tetragonal Sc1 Se4 Y4 (I4/m) was studied in SevenNet-l3i5 (machine-learned potential) (remark: without LO-TO splitting), where its top zone-centre optical mode equals 216 cm-1.
monoclinic ordered Mg₀.₅Hg₀.₅S (Cm) was studied in DFT-PBEsol (remark: without LO-TO splitting), where its top zone-centre optical mode equals 346 cm-1.
tetragonal Ca1 Ni4 Sb2 (P4₂/mnm) was studied in MACE-MPA-0 (machine-learned potential) (remark: without LO-TO splitting), where its top zone-centre optical mode equals 224 cm-1.
tetragonal Pt1 Ru1 Sc1 Sn1 (I4̄m2) was studied in DFT-PBEsol (remark: without LO-TO splitting), where its top zone-centre optical mode equals 264 cm-1.
NbW3Mo (Fmm2) was studied in MACE-MPA-0 (machine-learned potential) (remark: without LO-TO splitting), where its top zone-centre optical mode equals 223 cm-1.
tetragonal Al5 Ta4 (I4/mmm) was studied in DFT-PBEsol (remark: without LO-TO splitting), where its top zone-centre optical mode equals 350 cm-1.
monoclinic Ag1 Ga1 S3 Zn1 (Cm) was studied in SevenNet-0 (machine-learned potential) (remark: without LO-TO splitting), where its top zone-centre optical mode equals 332 cm-1.
Within DFT-PBEsol, tetragonal Ge1 Mo1 Si1 (P4/mmm) (remark: without LO-TO splitting) is found to have a top zone-centre optical mode of 415 cm-1.
Within PET-OMAD-S (machine-learned potential), rhombohedral In1 Pd4 Sc2 Zn1 (R3̄m) (remark: without LO-TO splitting) is found to have a top zone-centre optical mode of 225 cm-1.
tetragonal Ca2 In1 Pd1 (P4/mmm) was studied in DFT-PBEsol (remark: without LO-TO splitting), where its top zone-centre optical mode equals 213 cm-1.
Within SevenNet-0 (machine-learned potential), cubic Ga6 La2 Ni1 (Fm3̄m) (remark: without LO-TO splitting) is found to have a top zone-centre optical mode of 218 cm-1.
Within DFT-PBEsol, trigonal Ag2 La1 Li1 P2 (P3̄m1) (remark: without LO-TO splitting) is found to have a top zone-centre optical mode of 333 cm-1.